Calculated properties

* amorphous InGaZnO4 generated with a cooling rate of 270 K/ps, Zn atom (neighbours O at 1.93, 1.94, 2.03 and 2.19 Å; nearest metal Ga at 2.87 Å; 2.46 Å from the defect) at an O vacancy (charge +1; the missing O was bonded to 1 In and 3 Zn; nearest metals In at 1.8 Å, Zn at 2.2 Å, Zn at 2.4 Å, Zn at 2.5 Å and Ga at 3.5 Å): HSE06 on r2SCAN geometries (remark: a learned potential made the glass; it may ionize in a larger cell; this form is never the stable one in HSE06) net s spin on the atom (in its PAW sphere) 0.006 electrons, net p spin on the atom (in its PAW sphere) 0.007 electrons, net d spin on the atom (in its PAW sphere) 0.009 electrons